r2SCAN predicts that the (10-2) surface of Er4Mg3Si2 (#10) has a surface energy of 1.10 J/m^2.
r2SCAN gives LaAl47Si16 (#139) an E_f of 0.15 eV/atom.
r2SCAN gives the (210) surface of K2DyReO6 (Fm-3m) a surface energy of 1.03 J/m^2.
HSE06+D3 predicts that CuIn2(AsF6)F8 (#2) has a computed bandgap energy of 2.90 eV.
r2SCAN predicts that BaSiBO4F (#9) has a total magnetic moment per atom of 0.00 μB/atom.
r2SCAN predicts that PaCo3B2 (P6/mmm) has an incompressibility of 252 GPa.
HSE06 predicts that anti-Ruddlesden-Popper Sr4Sb2O (I4/mmm) has a computed bandgap energy of 1.56 eV.
r²SCAN+rVV10 gives osbornite (titanium mononitride) an E_f of -2.03 eV/atom. In experiments on it, the formation enthalpy is -336.6 kJ/mol (NaCl type).
r²SCAN+rVV10 predicts that the (010) surface of In3GaN4 (Cm) has a surface energy of 1.68 J/m^2.
HSE06 gives vanadium(II) phosphate (V3(PO4)2) (#212) a volume of 10.3 Å^3/atom.
r2SCAN predicts that CsF (P63/mmc) has a total magnetic moment per atom of 0.00 μB/atom.
r²SCAN+rVV10 predicts that Ga32As31 (#215) has a computed bandgap energy of 0.00 eV.
r²SCAN+rVV10 gives Ba3Ge5Si (#157) a volume of 27.1 Å^3/atom.
r²SCAN+rVV10 gives the (111) surface of RbMgWN3 (#63) a surface energy of 1.05 J/m^2.
r²SCAN+U gives the (100) surface of Ca7Mg2N6 (#12) a surface energy of 0.88 J/m^2.
r2SCAN predicts that W4CoNi4Pt3 (#25) has a volumetric mass density of 16.65 g/cm3, a decomposition energy ΔEd (compound minus competing phases) of 60 meV per atom, a cohesive energy of the solid of 6.14 eV/atom and a density of states at the Fermi level of 0.52 per eV per atom.